Calculated properties

When a pair made of substitutional germanium and a cobalt interstitial in silicon (charge +1, spin 1, about C2v symmetry, nucleus: Si with 3 Si at 2.35 Å and 1 Ge at 2.39 Å, 4.58 Å from the atom with the most spin, mean of 2 alike) is calculated with PBEsol on HSE06 geometries (remark: the isotropic part lacks core polarization), the isotropic ²⁹Si hyperfine coupling a is -3.03 MHz and the axial ²⁹Si hyperfine coupling b (A∥ = a + 2b) is -1.08 MHz.